Simulation summary

| formula | symmetry | system | functional | lattice parameter a [Å] | unit-cell parameter c [Å] | density [g/cc] | mean NN distance [Å] | distance from zirconium to the closest atom in its first coordination shell [Å] | maximum first-shell bond length around zirconium [Å] |
|---|---|---|---|---|---|---|---|---|---|
| Pb2ZrTiO6 | P4mm | (110) plane strained biaxially by -2.4% | PBEsol | 5.613 | 4.169 | 8.218 | 2.030 | 1.973 | 2.196 |